Simulation summary

elementary reaction Ru(acac)3(ads) → Ru(CH3C(O)CHC(CH2)O)(acac)2(ads) + H(ads) on the Ru(10-15) surface, acac: acetylacetonate by r2SCAN+rVV10//rev-vdW-DF2 (remark: the same calculation in rev-vdW-DF2 missed its lab check) → activation energy from the adsorbed reactant 0.45 eV, transition-state energy relative to the gas-phase reactant -5.98 eV
the reaction MoH2Cp2* → MoH2(Cp)* + (Cp)* on Mo(110) precovered with 1.7 (Cp) per nm², 1.75 nm² cell by optB88-vdW//rev-vdW-DF2 (remark: the same calculation in rev-vdW-DF2 missed its lab check on clean surfaces' barriers; the barrier may be far too high, as the path may not begin at the reactant's lowest pose) → activation energy from the adsorbed reactant 0.95 eV, transition-state energy relative to the gas-phase reactant -3.05 eV
the reaction CH3CHCH* → CH2CHCH* + H* on Al-terminated RuAl(100) by rev-vdW-DF2 (remark: this method missed its lab check) → activation energy from the adsorbed reactant 1.35 eV
the reaction SiFI3* → SiFI2* + I* on Ni-terminated δ-Ni2Si(100) (axes b < a < c) by RPBE//rev-vdW-DF2 → activation energy from the adsorbed reactant 0.17 eV, transition-state energy relative to the gas-phase reactant -0.30 eV
reaction cyclo[C(CH2CH3)CH2CH2CHCH]* → EtCpH* + H* on Si-terminated IrSi(011) (axes b < a < c), EtCpH: 1-ethylcyclopentadiene by optB88-vdW//rev-vdW-DF2 (remark: the same calculation in rev-vdW-DF2 missed its lab check) → activation energy from the adsorbed reactant 1.22 eV
loss of one F atom from adsorbed SiF3I to the surface, forming SiF2I* and F*, on Si-terminated WSi2(112) in the tetragonal phase by r2SCAN+rVV10//rev-vdW-DF2 (remark: the same calculation in rev-vdW-DF2 missed its lab check) → activation energy from the adsorbed reactant 0.89 eV, transition-state energy relative to the gas-phase reactant 0.49 eV
elementary step SiH2Cl2* → SiH2Cl* + Cl* on the Si-terminated (210) surface of HfSi (cell with b < c < a) by RPBE//rev-vdW-DF2 (remark: it probably has a faster way to split) → activation energy from the adsorbed reactant 0.09 eV, transition-state energy relative to the gas-phase reactant -0.56 eV
surface decomposition of SiBr2Cl2* to SiBr2Cl* + Cl* on the Si termination of Mo5Si3(110) by r2SCAN+rVV10//rev-vdW-DF2 (remark: the same calculation in rev-vdW-DF2 missed its lab check) → activation energy from the adsorbed reactant 0.61 eV, transition-state energy relative to the gas-phase reactant 0.10 eV
Co(0001) surface reaction AlH(N(CH3)3) → AlH + N(CH3)3 (all species adsorbed) by optB88-vdW//rev-vdW-DF2 (remark: the same calculation in rev-vdW-DF2 missed its lab check) → activation energy from the adsorbed reactant 0.74 eV
reaction Mo(N(CH3)2)2(NH3)* → Mo(HN(CH3)2)(N(CH3)2)(NH2)* on Mo/N-terminated β-Mo2N(001) by rev-vdW-DF2 (remark: this method missed its lab check; close to its periodic image, so may depend on the cell's size; further bonds break past the saddle) → activation energy from the adsorbed reactant 1.27 eV
Ir(CH2CHCH2)(CH2CCH2)* dissociation into Ir(CH2CHCH2)* and CH2CCH2* on Ir(111) by RPBE//rev-vdW-DF2 → activation energy from the adsorbed reactant 0.22 eV
reaction Al(CH3CH(CH2)CH3)2(EtCp)* → Al(CH3CH(CH2)CH3)(EtCp)* + CH3CH(CH2)CH3* on Al/Ni-terminated NiAl(110) by rev-vdW-DF2 (remark: this method missed its lab check) → activation energy from the adsorbed reactant 0.16 eV, transition-state energy relative to the gas-phase reactant -1.07 eV